DFT results

Task: estimate the r2SCAN result for cubic vanadium mononitride [Fm-3m, cubic] (under uniaxial tension along [110], all other stress components relaxed) (remark: in r2SCAN the structure is unstable, or nearly so, even before it's strained).
Answer: smallest vanadium–nitrogen separation at maximum stress between atoms that were neighbours at zero strain 1.9 Å and length of the longest original V–N bond at the stress maximum 2.44 Å